orthorhombic Br3 Cs2 I1 Mg1 (Immm); HSE06 hybrid DFT; calculated energy gap 4.30 eV
tetragonal Ba1 Cu2 N1 Si2 (I4/mmm); HSE06 hybrid DFT; E_f -0.45 eV atom⁻¹
trigonal Hf1 Sn1 Te6 Zr1 (P3m1); rVV10; E_f -0.55 eV atom⁻¹
hexagonal indium mononitride, +1.5% shear strain between [1-100] and [0001]; OFR2; E_strain 0.480 meV per atom; τ 0.690 GPa
orthorhombic vanadium disilicide (Fddd); RPA@r2SCAN; relative energy E_rel (reference: P6422 structure) 23.80 meV per atom
trigonal dizirconium carbide (P-3m1); HSE06 hybrid DFT (remark: without LO-TO splitting); highest-frequency Γ mode without LO–TO splitting 567 cm^-1
rhombohedral Al2 Mo3 Ru3 (R32); DFT (PBEsol); volume 14.3 Å^3/atom
Mg2LaHgP3 (P63/mmc); HSE06 hybrid DFT; calculated direct gap E_g,dir 0.582 eV